Formula & Space group & System & Method & Remark & Result & experiment \\
\hline
triclinic Hg3SCl2 & P-1 & - & HSE & - & calculated band gap 2.9 eV & - \\
tetragonal BaMg2As2 & I4/mmm & element: Ba & a learned potential, harmonic, on a structure that the potential relaxed and DFT didn't & - & lowest optical phonon at Γ (negative if imaginary) by a learned potential 62 cm⁻¹; highest phonon at Γ without the LO shift by a learned potential 313 cm⁻¹; lowest phonon among the waves that double the cell (negative if imaginary) by a learned potential 40 cm⁻¹; most imaginary phonon (negative, or 0 if there is none) by a learned potential 0 cm⁻¹; top of the phonon spectrum by a learned potential 364 cm⁻¹; mean phonon frequency by a learned potential 171 cm⁻¹ & - \\
tetragonal RbNi2Se2 & I4/mmm & - & r²SCAN & - & volume 21 Å³ per atom & - \\
MnMo2O4 & I41/amd & - & r2SCAN+U & - & density 5.87 g/cm³; energy above competing phases -39 meV/atom & - \\
rhombohedral Ag6GeO4I2 & R3 & - & r²SCAN & - & density 6.58 g/cm³; cohesive energy 3.20 eV/atom & - \\
tetragonal VSb2 & I4/mcm & spin polarization neglected & r²SCAN & - & calculated band gap 0.0 eV & - \\
triclinic LiOH·3H2O & P1 & - & r2SCAN+D4 & - & volume 7 Å³ per atom & - \\
trigonal Tl2SrO2 & P-3m1 & - & r²SCAN & - & calculated band gap 2.1 eV & - \\
monoclinic PbFeGaO4 & C2 & - & r2SCAN+U & - & lead of parallel spins over the best other order -224 meV per magnetic atom & - \\
monoclinic Mn3B10 & C2/m & - & GGA-PBEsol & - & formation energy -0.3 eV per atom & - \\
hexagonal La3Pd3GeP2 & P63/mmc & - & r²SCAN & - & volume 22 Å³ per atom & - \\
monoclinic Pb3IF5 & P21/m & - & GGA-PBE & - & formation energy -2.1 eV per atom & - \\
orthorhombic CaMgSn & Pnma & - & r²SCAN & - & density 3.77 g/cm³; states at Fermi level 0.04 per eV per atom & - \\
triclinic KNi2AlO6 & P1 & - & r2SCAN+rVV10 & - & bulk modulus 79 GPa & - \\
tetragonal LiAuI2 & P-42m & - & r2SCAN+D4 & - & density 5.68 g/cm³ & - \\
Cs2MnBr5 & P4/mmm & - & r2SCAN+U+rVV10 & - & magnetic moment 0.0 μB per atom & - \\
LiAcSiS4 & P31 & - & HSEsol & - & calculated least direct gap 3.67 eV; density 4.12 g/cm³; energy above competing phases 27 meV/atom & - \\
tetragonal LiNdSb2 & P4/nmm & - & GGA-PBE & - & density 6.37 g/cm³; energy above competing phases -23 meV/atom; states at Fermi level 0.33 per eV per atom & - \\
hexagonal CsAuHg & P63/mmc & - & GGA-PBE & - & magnetic moment 0.0 μB per atom & - \\
tetragonal Tb2Mg3Ru & P4/mmm & - & r²SCAN & 4f moments left out & magnetic moment 0.0 μB per atom & - \\
CuNiBr3Cl & Pc & - & r2SCAN+U+rVV10 & - & magnetic moment 0.0 μB per atom & - \\
KV3O6 & P-1 & - & r2SCAN+U & - & formation energy -2.4 eV per atom & - \\
monoclinic NiFe2TcO6 & Pc & - & r2SCAN+U & - & volume 10 Å³ per atom & - \\
tetragonal SrCaBi & I4/mmm & - & r²SCAN & - & density 5.15 g/cm³; energy above competing phases -45 meV/atom; cohesive energy 3.05 eV/atom & - \\
triclinic Y4B3C4 & P-1 & spin polarization neglected & r²SCAN & - & shear modulus 46 GPa; Young's modulus 120 GPa & - \\
hexagonal NaZnN & P63/mmc & - & r²SCAN & - & density 4.20 g/cm³; energy above competing phases 5 meV/atom; cohesive energy 2.55 eV/atom; states at Fermi level 0.00 per eV per atom & - \\
Rb2NaRhF6 & Fm-3m & - & r²SCAN & - & shear modulus 28 GPa; Young's modulus 70 GPa & - \\
orthorhombic Rb7Br9 & Pccm & - & r2SCAN+rVV10 & - & formation energy -1.7 eV per atom & - \\
rhombohedral LaAlH6 & R-3m & - & r²SCAN & - & volume 9 Å³ per atom & - \\
rhombohedral MnReF6 & R-3 & - & r2SCAN+U & - & largest atomic moment 4.26 μB; magnetisation 0.21 T & - \\
orthorhombic TmAu3 & Cmcm & - & GGA-PBE & - & formation energy -0.7 eV per atom & - \\
zinc blende CdSe & F-43m & - & r²SCAN & - & bulk modulus 52 GPa & CdSe (P63mc): bulk modulus = 53 GPa \\